half-Heusler MgCuBi (F-43m), (110) surface, sites: 1 / RPA, on RPBE's structures / ΔE_H* (RPA): -0.12 eV